Computed values

compound & space group & system & expt. & theory & remark & result \\
\hline
TiW$_2$CN$_2$ & No. 187 & - & - & r²SCAN+SOC & - & electronic DOS in a window of about ±0.4 eV centered on the Fermi energy 0.225 states/eV per atom \\
ordered NiP$_{0.5}$As$_{0.5}$ & No. 12 & As$_{P}^{0}$ defect, 32-atom cell & - & DFT-PBEsol & - & electronic DOS in a window of about ±0.4 eV centered on the Fermi energy 0.493 states/eV per atom \\
Ti$_3$InO$_6$ & No. 146 & - & - & revPBE & - & electronic DOS in a window of about ±0.4 eV centered on the Fermi energy 0.523 states/eV per atom; spin polarization near the Fermi level 70.35 %; highest spin moment of any atom 0.928 μ_B \\
Si2CGe & P3m1 & neutral Ge vacancy (site 3 of 3), 36-atom cell & - & DFT (LDA) & - & electronic DOS in a window of about ±0.4 eV centered on the Fermi energy 0.166 states/eV per atom \\
IrRu & No. 166 & - & - & DFT-PBEsol & - & electronic DOS in a window of about ±0.4 eV centered on the Fermi energy 0.918 states/eV per atom \\
NbMoS$_2$Se$_2$ & No. 156 & Cl$_{Se}$ defect (next to 3 Mo), 1 in 8 & - & PBE+D3(BJ) & doubtful: the average over energy may be far from the value at the Fermi level itself, and can even change the other way & electronic DOS in a window of about ±0.4 eV centered on the Fermi energy 0.467 states/eV per atom \\
CuIr & No. 123 & - & - & DFT-PBEsol & - & electronic DOS in a window of about ±0.4 eV centered on the Fermi energy 1.343 states/eV per atom; directionally averaged bare plasma frequency 7.507 eV; ω$_p$ (basal plane) 8.084 eV; unscreened plasma frequency along c 6.194 eV; orientation-averaged ρλ product 4.409 10⁻¹⁶ Ω m²; ab-plane ρ × λ 4.041 10⁻¹⁶ Ω m² \\
SnGeSi & No. 156 & Ga$_{Sn}$ defect (next to 3 Ge and 1 Si), 25% Ga & - & DFT-r2SCAN & - & electronic DOS in a window of about ±0.4 eV centered on the Fermi energy 0.174 states/eV per atom \\
CdI2-type PtSe$_2$ & - & - & - & PBE+D3(BJ) & - & electronic DOS in a window of about ±0.4 eV centered on the Fermi energy 0.259 states/eV per atom \\
InGa6As2Sb5 & R3m & Se substituting for Sb (site 2 of 5), 20% Se & - & LAK & - & electronic DOS in a window of about ±0.4 eV centered on the Fermi energy 0.119 states/eV per atom \\
WRuN$_2$ & No. 156 & N$_{i}^{0}$ defect, 32-atom cell & - & DFT-PBE & - & electronic DOS in a window of about ±0.4 eV centered on the Fermi energy 0.504 states/eV per atom \\
NiAs-type CrTe & P63/mmc & - & ordered moment = 2.45 μB (NiAs type, for Cr) & DFT-PBE & - & electronic DOS in a window of about ±0.4 eV centered on the Fermi energy 0.583 states/eV per atom; spin polarization near the Fermi level 48.03 %; highest spin moment of any atom 3.361 μ_B \\